harmonic transition-state theory on RPBE//rev-vdW-DF2 run on decomposition of adsorbed CCHCCO to adsorbed CCHC and adsorbed CO on the Ru(10-15) surface finished: log10 of the forward rate constant in s⁻¹ (200 °C) = 11.9, log10 of the forward rate constant in s⁻¹ (300 °C) = 12.2, log10 of the forward rate constant in s⁻¹ (400 °C) = 12.4, log10 of the backward rate constant in s⁻¹ (300 °C, per site at unit coverages) = 6.9
RPBE//rev-vdW-DF2 run on the reaction Sc(Me-amd)Cp2* → Sc(CH3NC(CH3)NCH2)Cp2* + H* on Al/Sc-terminated Al3Sc(111), Me-amd: N,N'-dimethylacetamidinate (remark: this method puts whole depositions too far uphill) finished: reaction energy (each species adsorbed separately) = 0.17 eV
r2SCAN+rVV10 run on β-Si₃N₄(0001) with a mixed termination of Si-H at 6.0 nm⁻² and NH at 6.0 nm⁻², reaction Si-H* + RuO4 → Si-(RuO4·H)*, 1.50 nm² supercell finished: Bader charge of the reacting Si atom at the transition state = 3.08 e, Bader charge of the reacting H atom at the transition state = -0.40 e
scalar-relativistic CCSD(T) run on pair of neutral He and I atoms in vacuum, most stable electronic state found, E = 0 for the dissociated atoms (remark: not checked against measurements) finished: interaction energy (1.4 Å apart) = 6.477 eV, interaction energy (1.5 Å apart) = 4.704 eV, interaction energy (1.6 Å apart) = 3.431 eV, interaction energy (1.8 Å apart) = 1.824 eV, interaction energy (2 Å apart) = 0.957 eV, interaction energy (2.2 Å apart) = 0.490 eV
r2SCAN with half a core hole run on amorphous InGaZnO4 of low density (4.75 g/cm³), O atom (of a hydroxyl; neighbours In at 2.18 Å (which has 5 O), In at 2.20 Å (6 O); H at 0.970 Å; 0.97 Å from the defect) at interstitial H (charge +1; as a hydroxyl; nearest metals In at 2.6 Å, In at 2.6 Å, Ga at 2.8 Å, Zn at 3.4 Å and In at 3.5 Å), 1 eV broadening, energy scale calibrated to ZnO's measured peak (remark: not checked against measurements; a learned potential made the glass) finished: peak cross-section of the O K-edge absorption (1st of 3 peaks) = 1.16 Mb, peak cross-section of the O K-edge absorption (2nd of 3 peaks) = 1.17 Mb, peak cross-section of the O K-edge absorption (3rd of 3 peaks) = 0.45 Mb
transition-state theory on optB88-vdW//r2SCAN+rVV10 run on amorphous Al2O3 with 7.2 OH per nm², reaction Ru(chd)(CO)3 → Ru(chd)(CO)2* + CO (Ru(chd)(CO)3 = tricarbonyl(1,3-cyclohexadiene)ruthenium), 1.11 nm² cell, gas at 10 Pa (remark: r2SCAN+rVV10 missed its lab check on sticking probabilities; one patch of a glass that a learned potential made; other bonds change too; the slab has a lower form) finished: Arrhenius activation energy of the reaction from the adsorbed state (250 °C) = 1.44 eV, log10 of the rate constant of the reaction from the adsorbed state in s⁻¹ (250 °C) = -0.4, log10 of the reverse rate constant in s⁻¹ (250 °C) = 7.4, log10 of the reaction probability per collision (250 °C) = -9.4
ωB97X-D3(BJ) run on gaseous Pt(OH)2⁺, doublet, cation of: dihydroxoplatinum (remark: a ground state's spin is unsure) finished: Hirshfeld charge on the Pt atom = 0.84 e, Hirshfeld charge on each hydroxo ligand = 0.08 e, Hirshfeld spin population on the Pt atom = 0.74, Hirshfeld spin population on each hydroxo ligand = 0.13
transition-state theory on ωB97M-V//r2SCAN+rVV10 run on α-cristobalite SiO2(101) with 4.9 single silanols per nm², reaction O-H* + WF6 → O-WF5* + HF (first ligand exchange), 1.63 nm² cell (remark: r2SCAN+rVV10 missed its lab check on barriers) finished: log10 of the rate constant of crossing the barrier in s⁻¹ (from the adsorbed state, 300 °C) = 3.8, log10 of the rate constant of crossing the barrier in s⁻¹ (from the adsorbed state, 400 °C) = 4.8
HSE06 on r2SCAN geometries run on a-In–Ga–Zn–O with cation ratio In:Ga:Zn = 2:2:1, In atom (with a share of the trapped electrons; neighbours O at 2.18, 2.19, 2.22, 2.25 and 2.32 Å; nearest metal In at 2.86 Å; 4.14 Å from the defect) at interstitial H (charge -1; as a hydroxyl; nearest metals Ga at 2.3 Å, In at 2.4 Å, In at 2.4 Å, Zn at 2.5 Å and Ga at 2.5 Å) (remark: such values missed their lab check, which had only other elements; a learned potential made the glass; it may ionize in a larger cell; metals trap two of the electrons, and in HSE06 such forms are almost never as stable as charge +1) finished: quadrupole coupling C_Q of ¹¹⁵In = -138 MHz, field-gradient asymmetry η = 0.71
RPBE run on LaMg3 in Fm-3m finished: lattice constant a = 7.594 Å; vs experimental value: a = 7.478 Å (D0_3)
r2SCAN run on interfacial F in the W(110)/N-TiN(111) coincidence interface (N-terminated TiN), Γ = 1/0.99 atoms/nm², 14:13 interface supercell, twisted by 0.8°, TiN lattice strained 0.8% and -2.2% (remark: not checked against measurements; an idealized interface, with no sites tried inside the TiN) finished: free-surface segregation energy from a substitutional site in bulk W (negative if bound) (solute on the TiN fracture surface) = -6.15 eV
r2SCAN run on H at the coincidence interface of Cu(111) with Ta-terminated WC-type TaN(0001), one solute atom per 0.66 nm², matched at 4:3 surface cells, rotated by 30°, TaN strained by -0.6% and -0.6% (remark: not checked against measurements; an idealized interface, with no sites tried inside the TaN; the host has moments that may be an artifact; the conductor would break within itself first) finished: free-surface segregation energy from an interstitial site in bulk Cu (negative if bound) (solute on the TaN fracture surface) = -1.88 eV